formula; system; method; remark; change in enthalpy on reaction, ΔH, at 298 K [eV]
reaction Ru(Me-amd)2(CO)2(g) + 10/3 O3(g) → Ru(s) + 6 CO2(g) + 4 HCN(g) + 7 H2(g); Me-amd: N,N'-dimethylacetamidinate; CCSD(T) with measured sublimation enthalpies; -; -21.27
the reaction W(C6H6)2(g) + 15/2 O2(g) → W(s) + C6H6(g) + 6 CO2(g) + 3 H2O(g); -; ωB97M(2) with measured sublimation enthalpies; the same calculation in ωB97M-V missed its lab check; -33.98
Mo(N(CH3)2)4 + 2 SiH3CH3 → MoSi2 + 4 CH3NCH2 + 4 H2 + 2 CH4, with MoSi2 as the solid and all other species gaseous; -; CCSD(T) with measured sublimation enthalpies and rev-vdW-DF2's formation energy of the solid; -; -0.41
the reaction Ta(CH3)3Cl2(g) + 35/4 SiH2Cl2(g) → TaSi2(s) + 15/4 SiCl4(g) + 3 SiH3CH3(g) + 2 H2(g) + 9/2 HCl(g); -; ωB97M(2) with measured sublimation enthalpies and rev-vdW-DF2's formation energy of the solid; the same calculation in ωB97M-V missed its lab check; -0.06
reaction 2 Ru(Me-amd)2(CO)2(g) + Si3H8(g) → Ru2Si3(s) + 4 CH3NCCH2(g) + 4 HCN(g) + 4 CO(g) + 10 H2(g); Me-amd: N,N'-dimethylacetamidinate; ωB97M(2) with measured sublimation enthalpies and rev-vdW-DF2's formation energy of the solid; the same calculation in ωB97M-V missed its lab check; 11.16
reaction MoO2(acac)2(g) + 2 Si2H6(g) → Mo(s) + 2 CH3C(O)CHCCH2(g) + 4 SiO(g) + 7 H2(g); acac: acetylacetonate; CCSD(T) with measured sublimation enthalpies; -; 7.71
reaction Ir(EtCp)(chd)(g) + 3/2 O3(g) → Ir(s) + cyclo[C(CHCH3)CHCHCHCH](g) + C6H6(g) + 3/2 O2(g) + 3/2 H2O(g); chd: 1,3-cyclohexadiene; ωB97M(2) with measured sublimation enthalpies; the same calculation in ωB97M-V missed its lab check; -4.87
the reaction Ni(EtCp)2(g) + 5 CH3CH2OH(g) → Ni(s) + 5 CH3CHO(g) + 7 C2H4(g); -; ωB97M-V with measured sublimation enthalpies; this method missed its lab check; 5.19